Computed values

Task: estimate the r²SCAN + T-matrix and Boltzmann transport result for Fe on Si's site in 3C-SiC [F-43m] (charge +2, 2 unpaired electrons, no free-carrier scattering, 1e20 defects/cm³) (remark: this method missed its lab check on dopants that give free carriers; the defect's scattering is probably a little low; leaves out scattering by the defect's spin or reorientation; may not be converged in the phonon mesh).
Answer: lattice thermal conductivity reduction at room temperature 47 % and increase in inverse thermal conductivity at room temperature 1.8 m K/kW